r2SCAN predicts that Hf2Te11 (hafnium telluride) in C2/m (element: Te) has a mean screening shift of Te 3d5/2 of 0.27 eV.